GGA-PBEsol predicts that Sr₅Ag [P4/mmm] (-2% biaxial strain in the (100) plane) has a volume of 41.9 Å³ per atom. r²SCAN gives tungsten bronze K₂LaNb₅O₁₅ (-1.2% biaxial strain in the (001) plane) a lattice constant a of 12.47 Å, a lattice constant c of 3.939 Å, a density of 4.995 g/cm³, a mean distance to the nearest neighbour of 2.047 Å, a shortest distance from O to its first shell of neighbours of 1.888 Å and a longest distance from O to its first shell of neighbours of 2.032 Å. BEEF-vdW predicts that Au3Cu3Ga2 [Pmmm] has a volume of 15.7 Å³ per atom. PET-OMAD-S (machine-learned potential) predicts that Ge₄Sn₄S₂Te₅Se [P2/m] has an energy of formation of -0.22 eV per atom. HSE06 predicts that CuHg₂GaSe₄ [Cm] has a calculated smallest direct gap of 0.250 eV. optPBE-vdW gives AlSF [P1̄] a volume of 17.6 Å³ per atom. RPA@r²SCAN predicts that MnFe [Pmma] (remark: doubtful: it includes the strain energy of another functional's geometry) has an energy of formation of 0.09 eV per atom. PET-OMAD-S (machine-learned potential) predicts that Ga₃B₃P₂Sb₄ [Cm] has a bulk modulus of 81 GPa.